At the r2SCAN+rVV10 level, V$_5$Cu(010) surface (space group Cmmm, no. 65) (t$_{film}$ = 12.0 Å) shows an average DOS within approximately ±0.2 eV of the Fermi level of 1.484 states/eV per atom. According to HSE, a (001) film of CrAl$_{12}$ (thickness t ≈ 8 Å) (remark: doubtful) has an average DOS within approximately ±0.2 eV of the Fermi level of 0.309 states/eV per atom.